Simulation summary

tetragonal silver magnesium aluminum selenide Ag₂MgAlSe₄ (I4̄, no. 82); r2SCAN+rVV10; L* (CIELAB colour) 42; CIELAB a* 2; CIELAB yellow-blue coordinate b* -9; colour coordinate C* (CIELAB) 9
rhombohedral mercury tantalum sulfide HgTaS₂ (R3̄m, no. 166); r2SCAN+rVV10; L* (CIELAB colour) 70; CIELAB a* 5; CIELAB yellow-blue coordinate b* 8; colour coordinate C* (CIELAB) 10